{"compound": "gaseous MnCp(CO)2(PH3)⁻", "system": "doublet, in loosely held pieces, anion of: dicarbonyl(cyclopentadienyl)(phosphine)manganese", "method": "ωB97X-D3(BJ)", "Hirshfeld charge on Mn [e]": -0.03, "net Hirshfeld spin population at the Mn site": 1.29}
{"compound": "clean GaAs(110)", "system": "reaction MeOH → OMe* + H* (dissociative adsorption), 1.35 nm² simulation cell", "method": "transition-state theory on ωB97M-V//r2SCAN+rVV10", "remark": "r2SCAN+rVV10 missed its lab check on barriers", "common logarithm of the barrier-crossing frequency per free site, in s⁻¹, from the gas at 1 Torr and 200 °C": -4.7, "common logarithm of the barrier-crossing frequency per free site, in s⁻¹, from the gas at 1 Torr and 300 °C": -3.5, "common logarithm of the barrier-crossing frequency per free site, in s⁻¹, from the gas at 1 Torr and 400 °C": -2.7, "log10 of the surface reaction rate constant in s⁻¹, starting from the adsorbed state, at 100 °C": -8.1, "log10 of the surface reaction rate constant in s⁻¹, starting from the adsorbed state, at 200 °C": -3.7, "log10 of the surface reaction rate constant in s⁻¹, starting from the adsorbed state, at 300 °C": -0.8}
{"compound": "near-interfacial V_O (H added) in SiO2/Si(001)", "system": "0.3 Å from interface 1 on the Si side", "method": "DFT-HSE06", "remark": "one site in one model; shallow levels aren't counted; its depth differs with its charge", "preferred charge state for a Fermi level at the Si valence-band edge [e]": 1, "defect charge state with the Fermi level at the Si conduction band edge [e]": -1}
{"compound": "PtAl2", "space_group": "Fm-3m", "system": "Pd migration by the vacancy mechanism, on Al's site, paired with a vacancy of Al", "method": "PBEsol on r2SCAN geometries", "remark": "not checked against measurements", "binding energy of the solute–vacancy pair (positive values mean binding) [eV]": 0.58}